The reaction O-H* + Mo(NMe2)4 → O-Mo(NMe2)3* + HNMe2 (Mo(NMe2)4 = tetrakis(dimethylamido)molybdenum) at a full inhibitor layer of (dimethylamino)trimethylsilane (bound by SiMe3(NMe2) + H* → SiC3H9* + C2H7N; 2.8 per nm²), less one molecule per cell, on a-SiO2 (4.1 OH/nm²) (lateral cell area 1.45 nm², under 10 Pa of gas) was studied in transition-state theory on HSE06-D3(BJ)//r2SCAN+rVV10 (remark: not checked against measurements; from a constrained structure, not a true saddle; its electronic state is in doubt; one patch of a glass that a learned potential made; the slab has a lower form; with estimated vibrations), where its Arrhenius activation energy referenced to the adsorbed state at 250 °C equals 1.08 eV, its log10(k/s⁻¹) from the adsorbed state at 250 °C equals -0.5, its log10 of the reverse rate constant in s⁻¹ at 250 °C equals 1.3 and its log10 γ (γ = reaction probability per collision) at 250 °C equals -12.9. The reaction Hf(NMe2)4 → C8H23HfN4* + H* (by C-H scission; Hf(NMe2)4 = tetrakis(dimethylamido)hafnium) at a full inhibitor layer of butyl(dimethylamino)dimethylsilane (bound by SiMe2(nBu)(NMe2) → SiC8H20N* + ½ H2; 1.3 per nm²) on bare Cu(111) (1.48 nm² cell, gas at 10 Pa) was studied in transition-state theory on rev-vdW-DF2//r2SCAN+rVV10 (remark: not checked against measurements; with estimated vibrations), where its Arrhenius activation energy referenced to the adsorbed state at 250 °C equals 1.36 eV, its log10(k/s⁻¹) from the adsorbed state at 250 °C equals -3.2, its log10 of the reverse rate constant in s⁻¹ at 250 °C equals 9.9 and its log10 γ (γ = reaction probability per collision) at 250 °C equals -16.2. Within transition-state theory on r2SCAN+rVV10, the reaction O-H* + MoCp2H2 → O-MoH2(C5H5)* + CpH (MoCp2H2 = bis(cyclopentadienyl)dihydridomolybdenum) on amorphous Al2O3 with 7.2 OH per nm² (1.11 nm² cell, gas at 10 Pa) (remark: this method missed its lab check on sticking probabilities; one patch of a glass that a learned potential made; the slab has a lower form) is found to have an Arrhenius activation energy referenced to the adsorbed state at 250 °C of 1.61 eV, a log10 of the frequency factor for reaction of the adsorbed molecule in s⁻¹ at 250 °C of 12.6, a log10(k/s⁻¹) from the adsorbed state at 250 °C of -2.9, a log10 of the reverse rate constant in s⁻¹ at 250 °C of 7.7 and a log10 γ (γ = reaction probability per collision) at 250 °C of -10.5. The reaction HfCp(NMe2)3 → C11H22HfN3* + H* (by C-H scission; HfCp(NMe2)3 = (cyclopentadienyl)tris(dimethylamido)hafnium) at a full inhibitor layer of benzaldehyde (bound by benzaldehyde → C7H5O* + ½ H2; 2.0 per nm²) on W(110) (clean surface) (lateral cell area 1.48 nm², under 10 Pa of gas) was studied in transition-state theory on rev-vdW-DF2//r2SCAN+rVV10 (remark: not checked against measurements; an unconfirmed saddle; with estimated vibrations), where its Arrhenius activation energy referenced to the adsorbed state at 250 °C equals 0.79 eV, its log10(k/s⁻¹) from the adsorbed state at 250 °C equals 0.6 and its log10 γ (γ = reaction probability per collision) at 250 °C equals -11.9. The reaction OH* + Hacac → acac* + H2O (Hacac = acetylacetone (enol)) on β-Si3N4(0001) surface terminated with 6.0 OH nm⁻² and 6.0 NH nm⁻² (lateral cell area 1.50 nm², under 10 Pa of gas) was studied in transition-state theory on HSE06-D3(BJ)//r2SCAN+rVV10 (remark: r2SCAN+rVV10 missed its lab check on sticking probabilities; the slab has a lower form), where its Arrhenius activation energy referenced to the adsorbed state at 250 °C equals 2.11 eV, its log10(k/s⁻¹) from the adsorbed state at 250 °C equals -8.7, its log10 of the reverse rate constant in s⁻¹ at 250 °C equals -3.8 and its log10 γ (γ = reaction probability per collision) at 250 °C equals -19.5. Within transition-state theory on rev-vdW-DF2//r2SCAN+rVV10, the reaction O-H* + Hf(NEtMe)4 → O-Hf(NEtMe)3* + HNEtMe (Hf(NEtMe)4 = tetrakis(ethylmethylamido)hafnium) at a full inhibitor layer of butanethiol (bound by BuSH + OH* → C4H9S* + H2O; 3.3 per nm²), less one molecule per cell, on amorphous HfO2 with 6.7 OH per nm² (1.19 nm² cell, gas at 10 Pa) (remark: not checked against measurements; one patch of a glass that a learned potential made; with estimated vibrations) is found to have an Arrhenius activation energy referenced to the adsorbed state at 250 °C of 0.20 eV, a log10(k/s⁻¹) from the adsorbed state at 250 °C of 9.1, a log10 of the reverse rate constant in s⁻¹ at 250 °C of 7.1 and a log10 γ (γ = reaction probability per collision) at 250 °C of -2.7. The reaction Hf(NMe2)4 → C8H23HfN4* + H* (by C-H scission; Hf(NMe2)4 = tetrakis(dimethylamido)hafnium) at a full inhibitor layer of butanoic acid (bound by nPrCOOH → C4H7O2* + ½ H2; 6.3 per nm²), less one molecule per cell, on Ru(0001) (clean surface) (lateral cell area 1.57 nm², under 10 Pa of gas) was studied in transition-state theory on r2SCAN+rVV10 (remark: not checked against measurements; with estimated vibrations), where its Arrhenius activation energy referenced to the adsorbed state at 250 °C equals 2.08 eV, its log10 of the frequency factor for reaction of the adsorbed molecule in s⁻¹ at 250 °C equals 8.6, its log10(k/s⁻¹) from the adsorbed state at 250 °C equals -11.4 and its log10 γ (γ = reaction probability per collision) at 250 °C equals -25.7.